DFT results

Ga4Al4N7P in Cm, neutral P interstitial, 32-atom cell | HSE06 | calculated largest gap near EF 0.532 eV | calculated occupied-unoccupied gap 0.000 eV
CdSiSbAs in I212121 | HSE12 | calculated band-gap energy 1.08 eV
Ti2Ru3Ni2Al3(110) surface in C2/m, 8.0 Å thick film | LDA (remark: doubtful: it includes the strain energy of another functional's geometry) | E_surf 2.59 J/m²
HfIrCu4 in F-43m, neutral Cu-site vacancy, 24-atom supercell, elemental reference states | PBEsol | formation enthalpy 1.13 eV
Ta3GaC2 in P63/mmc, neutral Ga-site vacancy, 48-atom supercell, elemental reference states | SevenNet-l3i5 (machine-learned potential) | formation enthalpy 2.17 eV
Ru5Co in R32 | HSE06 | near-Fermi-level density of states (DOS, window half-width ≈ 0.4 eV) 0.742 states/eV per atom
Al5NP4 in I-4, neutral antisite P on the Al sublattice (next to 4 P), 30-atom host supercell | vdW-DF-cx | cell spin magnetic moment 0.000 μ_B | maximum spin magnetic moment on a single atom 0.000 μ_B
IrCoCuAl, thin film exposing the (110) face, approximately 8 Å thick | HSE03 | near-Fermi-level density of states (DOS, window half-width ≈ 0.2 eV) 0.373 states/eV per atom | spin polarization around the Fermi energy -2.03 % | maximum spin magnetic moment on a single atom 2.042 μ_B
Ca3CrN3 in Cmcm, (001) surface, 7.5 Å film | PET-OMat-S (machine-learned potential) | E_surf 0.59 J/m²
Mg2CdZnO4 in Cm | MACE-MPA-0 (machine-learned potential) | formation energy from the elements -2.04 eV atom⁻¹
La3Se2S in P-3m1, substitutional I impurity at the S site, substituted fraction x = 1/4 | r2SCAN | unit-cell parameter a 4.309 Å | cell length c 10.50 Å | average nearest-neighbor distance at the 6-coordinate dopant site 3.225 Å | ΔV/V (per-atom volumes) 2.734 %
SrLa2P in R3m, (11-20) surface, 8.1 Å film | HSE06 | calculated band-gap energy 0.00 eV